(101) surface of α-cristobalite SiO2 with a single-silanol density of 4.9 nm⁻², Br atom (in Br2Sb; bonded to Sb; one of 2 alike) of the adsorbed product of the step O-H* + SbBr3 → O-SbBr2* + HBr, adsorbed at a surface density of 0.61 × 10¹⁴ per cm² by r2SCAN+rVV10 (remark: the product may have lower forms) -> bond length Br-Sb 2.52 Å, height above the adsorbate-free surface's top heavy atom 2.2 Å